Calculated properties

[PBEsol] CsRbS in R-3m: elastic modulus C33 = 24.14 GPa, elastic modulus C44 = 8.69 GPa, ν_VRH = 0.310, longitudinal sound speed in the polycrystalline material = 2.743 km/s, transverse elastic wave velocity in the polycrystal = 1.440 km/s, Debye temperature from elastic constants = 140.0 K
[r2SCAN] Hf3C2N in I4/mmm: elastic modulus C33 = 565.7 GPa, elastic modulus C44 = 200.1 GPa, ν_VRH = 0.189, longitudinal sound speed in the polycrystalline material = 6.457 km/s, transverse elastic wave velocity in the polycrystal = 3.997 km/s, Debye temperature from elastic constants = 571.2 K
[PBEsol] MgTiTeO6 in P312: elastic modulus C33 = 149.3 GPa, elastic modulus C44 = 48.29 GPa, ν_VRH = 0.286, longitudinal sound speed in the polycrystalline material = 6.473 km/s, transverse elastic wave velocity in the polycrystal = 3.545 km/s, Debye temperature from elastic constants = 525.6 K
[PBEsol] Ti6CN5 in P-3m1: elastic modulus C33 = 531.5 GPa, elastic modulus C44 = 229.0 GPa, ν_VRH = 0.219, longitudinal sound speed in the polycrystalline material = 10.21 km/s, transverse elastic wave velocity in the polycrystal = 6.124 km/s, Debye temperature from elastic constants = 956.2 K
[HSE06] CaZr2Ni2 in I4/mmm: elastic modulus C33 = 93.37 GPa, elastic modulus C44 = 34.72 GPa, ν_VRH = 0.311, longitudinal sound speed in the polycrystalline material = 4.970 km/s, transverse elastic wave velocity in the polycrystal = 2.601 km/s, Debye temperature from elastic constants = 317.9 K
[rVV10] As2SSe2 in R-3m: elastic modulus C33 = 46.59 GPa, elastic modulus C44 = 19.37 GPa, ν_VRH = 0.246, longitudinal sound speed in the polycrystalline material = 4.004 km/s, transverse elastic wave velocity in the polycrystal = 2.324 km/s, Debye temperature from elastic constants = 269.4 K
[PBEsol] Ba3Zr2SnO9 in P-3m1: elastic modulus C33 = 276.9 GPa, elastic modulus C44 = 101.9 GPa, ν_VRH = 0.251, longitudinal sound speed in the polycrystalline material = 6.606 km/s, transverse elastic wave velocity in the polycrystal = 3.809 km/s, Debye temperature from elastic constants = 517.7 K
[PBEsol] TaTi2N3 in R32: elastic modulus C33 = 801.5 GPa, elastic modulus C44 = 156.9 GPa, Drude plasma energy ħω_p averaged over directions = 4.475 eV, Drude plasma frequency for light polarized in the basal plane = 4.818 eV, unscreened plasma frequency along c = 3.696 eV, direction-averaged resistivity scaling figure of merit (ρ0λ) = 8.659 10⁻¹⁶ Ω m²
[HISS] W2TiSiC4 in P3m1: elastic modulus C33 = 385.5 GPa, elastic modulus C44 = 53.45 GPa, ν_VRH = 0.363, longitudinal sound speed in the polycrystalline material = 6.267 km/s, transverse elastic wave velocity in the polycrystal = 2.906 km/s, Debye temperature from elastic constants = 426.0 K
[vdW-DF3-opt1] KCdP in P63/mmc: elastic modulus C33 = 32.51 GPa, elastic modulus C44 = 16.86 GPa, ν_VRH = 0.227, longitudinal sound speed in the polycrystalline material = 4.139 km/s, transverse elastic wave velocity in the polycrystal = 2.461 km/s, Debye temperature from elastic constants = 271.0 K
[PBEsol] SrLaPt2P2 in P-3m1: elastic modulus C33 = 132.6 GPa, elastic modulus C44 = 40.59 GPa, Drude plasma energy ħω_p averaged over directions = 3.716 eV, Drude plasma frequency for light polarized in the basal plane = 4.520 eV, unscreened plasma frequency along c = 0.747 eV, direction-averaged resistivity scaling figure of merit (ρ0λ) = 26.61 10⁻¹⁶ Ω m²
[PBEsol] BaCuGe2 in R-3m: elastic modulus C33 = 94.00 GPa, elastic modulus C44 = 47.06 GPa, Drude plasma energy ħω_p averaged over directions = 4.218 eV, Drude plasma frequency for light polarized in the basal plane = 4.542 eV, unscreened plasma frequency along c = 3.482 eV, direction-averaged resistivity scaling figure of merit (ρ0λ) = 20.07 10⁻¹⁶ Ω m²
[PBEsol] SrPdCu4 in P-6m2: elastic modulus C33 = 203.9 GPa, elastic modulus C44 = 47.43 GPa, Drude plasma energy ħω_p averaged over directions = 4.654 eV, Drude plasma frequency for light polarized in the basal plane = 4.620 eV, unscreened plasma frequency along c = 4.721 eV, direction-averaged resistivity scaling figure of merit (ρ0λ) = 16.59 10⁻¹⁶ Ω m²
[PBEsol] CaNiC in P42/mmc: elastic modulus C33 = 125.4 GPa, elastic modulus C44 = 32.99 GPa, ν_VRH = 0.296, longitudinal sound speed in the polycrystalline material = 6.479 km/s, transverse elastic wave velocity in the polycrystal = 3.489 km/s, Debye temperature from elastic constants = 466.2 K
[PBEsol] Ti4Mg3 in P6/mmm: elastic modulus C33 = 142.6 GPa, elastic modulus C44 = 19.52 GPa, ν_VRH = 0.341, longitudinal sound speed in the polycrystalline material = 5.818 km/s, transverse elastic wave velocity in the polycrystal = 2.855 km/s, Debye temperature from elastic constants = 362.2 K
[r2SCAN] MgCdTe2 in I-42d: elastic modulus C33 = 50.46 GPa, elastic modulus C44 = 19.42 GPa, ν_VRH = 0.341, longitudinal sound speed in the polycrystalline material = 3.489 km/s, transverse elastic wave velocity in the polycrystal = 1.713 km/s, Debye temperature from elastic constants = 175.9 K